Simulation summary

crystal & space group & case & functional & remark & result \\
\hline
Hg$_2$Zn$_3$Se$_5$ & Imm2, No. 44 & (100) facet, 6.2 Å slab & DFT-HSE06 & - & calculated band gap E$_g$ 2.17 eV \\
hexagonal Ti$_5$Si$_3$ & - & point defect Ru$_\text{Ti}$ (15-fold site), sublattice concentration 1/20 & DFT-r2SCAN & - & DOS within ~0.4 eV of E$_F$ 0.695 states/eV per atom \\
Ta$_2$NbWS$_8$ & P3m1, No. 156 & neutral point defect V$_\text{Nb}$, 48-site supercell, all Δμ = 0 relative to the elemental phases & DFT (LDA) & doubtful: it includes the strain energy of another functional's geometry & E$_f$ 5.98 eV \\
SrTa2Nb2O6 & P4/mmm & - & DFT-HSE06 & - & DOS within ~0.4 eV of E$_F$ 0.140 states/eV per atom \\
Y$_5$SnTe$_4$ & I4/m, No. 87 & neutral point defect V$_\text{Y}$ (next to 2 Sn and 4 Te), 30-site supercell, all Δμ = 0 relative to the elemental phases & DFT-r2SCAN & - & E$_f$ 1.64 eV \\
Fe$_4$IrAl$_5$ & P4/mmm, No. 123 & - & MACE-MPA-0 (machine-learned potential) & - & arithmetic mean of the Voigt and Reuss shear moduli 100.2 GPa; Young's modulus (Voigt–Reuss–Hill average) 246.7 GPa; elastic stiffness c11 234.8 GPa; elastic stiffness c12 108.2 GPa; elastic stiffness c13 110.7 GPa; elastic stiffness c33 249.0 GPa \\
Mg$_4$YAu$_5$ & P4/mmm, No. 123 & point defect Al$_\text{Mg}$ (next to 8 Au and 6 Mg), sublattice concentration 1/16 & SOGGA & doubtful: it includes the strain energy of another functional's geometry & energy of substitution 0.21 eV \\
FePt$_2$ & I4/mmm, No. 139 & (001) facet, 5.7 Å slab & DFT (LDA) & - & DOS within ~0.2 eV of E$_F$ 0.841 states/eV per atom; electron spin polarization in an energy window around E$_F$ -22.76 %; maximum atom-resolved spin moment 3.029 μB \\
MgZr$_2$Pt$_2$ & P4/mbm, No. 127 & neutral point defect V$_\text{Mg}$, 30 atoms/cell & DFT-HSE06 & - & DOS within ~0.4 eV of E$_F$ 0.520 states/eV per atom \\
TaNb$_2$Ru$_5$ & Pbam, No. 55 & (100) facet, 8.1 Å slab & DFT-HSE06 & - & vacuum work function 4.11 eV \\
ZnTiO$_3$ & P$\bar{1}$, No. 2 & (010) facet, 9.7 Å slab & DFT-HSE06 & - & mean nearest-neighbor separation 1.848 Å; slab thickness d between the centres of the outermost atoms 8.253 Å; smallest interatomic separation 1.729 Å \\
Ru2FeAl & P4/mmm & Ge substituting for Al, 1 in 8 & DFT-PBEsol & - & DOS within ~0.4 eV of E$_F$ 0.713 states/eV per atom; electron spin polarization in an energy window around E$_F$ -2.48 %; net magnetic moment of the simulation cell (spin only) 22.53 μB; maximum atom-resolved spin moment 2.529 μB \\
CdHg$_3$SeTe$_3$ & Amm2, No. 38 & - & HSEsol+SOC & - & calculated HOMO-LUMO gap 0.030 eV \\
orthorhombic perovskite BiInO$_3$ & Pna2$_1$, No. 33 & (010) facet, 11.3 Å slab & DFT-PBEsol & - & calculated band gap E$_g$ 2.45 eV \\
Pt$_2$SSe & P$\bar{4}$m2, No. 115 & neutral point defect V$_\text{Pt}$, 32-site supercell, all Δμ = 0 relative to the elemental phases & DFT-HSE06 & doubtful: it includes the strain energy of another functional's geometry & E$_f$ 2.77 eV \\
Y$_3$Zn$_2$Ga$_4$ & C2/m, No. 12 & point defect In$_\text{Ga}$ (next to 2 Ga and 1 Zn), sublattice concentration 1/12 & HSE12s & - & DOS within ~0.4 eV of E$_F$ 0.382 states/eV per atom \\